First-principles data

| Compound | Case | Method | Remark | Δn_s in the atomic sphere relative to the same atom without the defect |
|---|---|---|---|---|
| a-InGaZnO₄ (cooling rate 270 K/ps) | In atom (with a share of the trapped electrons; neighbours O at 2.14, 2.20, 2.23 and 2.23 Å; nearest metal Zn at 2.58 Å; 1.97 Å from the defect) at an O vacancy with one H 3.0 Å away (charge -1; as H on metal; the missing O was bonded to 1 In, 1 Ga and 1 Zn; the metals nearest to the vacant site are Zn at 1.6 Å, In at 2.0 Å, Ga at 2.5 Å, Zn at 3.1 Å and Zn at 3.5 Å) | r²SCAN | a learned potential made the glass; it may ionize in a larger cell; metals trap two of the electrons, and in HSE06 such forms are almost never as stable as charge +1; includes a lasting rearrangement of the glass | 0.10 |
| amorphous In-Ga-O with In:Ga = 3:1 | In atom (with a share of the trapped electrons; neighbours O at 2.08, 2.18 and 2.24 Å; nearest metal In at 2.97 Å; 1.56 Å from the defect) at an O vacancy (charge 0; the missing O was bonded to 3 In; nearest metals In at 1.6 Å, In at 2.2 Å, In at 2.6 Å, In at 2.8 Å and Ga at 3.0 Å) | r²SCAN | a learned potential made the glass | 0.20 |